DFT results

At the SCAN level, Ta4SnCa3O14 [#166] shows an electron band mass of 0.73 m₀.
According to DFT (PBEsol), V_O^{0} (next to 3 Al and 1 Mg) in Al4CdMgO8 [#216] (28-atom host supercell, chemical potentials taken from the elemental phases) has a formation energy E_f of 6.78 eV.
According to SevenNet-0 (machine-learned potential), PdNiGeSi [P21/m] has a Hill shear modulus of 25.92 GPa and a VRH Young's modulus of 73.19 GPa.
According to DFT (PBEsol), the (100) surface plane of ZrHfO4 [#119] (thickness t = 8.0 Å) has a mean nearest-neighbour (NN) spacing of 1.990 Å, a geometric slab thickness excluding atomic radii of 6.264 Å and a min. internuclear distance of 1.929 Å.